Formula & Space group & Theory & Refractive index extrapolated to infinite wavelength & Optical permittivity ε$_{opt}$ & Refractive index at 589 nm & Δn (long-wavelength limit) & Δn at 589 nm & Abbe number V$_{d}$ \\
\hline
BiScUO$_{6}$ (bismuth scandium uranium oxide) & P-31c, No. 163 & r2SCAN shifted to the HSE06 gap & 2.22 & 4.94 & 2.31 & 0.109 & 0.108 & 19 \\
Lu$_{2}$S$_{2}$BrCl & Pmm2, No. 25 & r2SCAN+rVV10 shifted to the HSE06 gap & 2.13 & 4.53 & 2.20 & 0.138 & 0.175 & 20 \\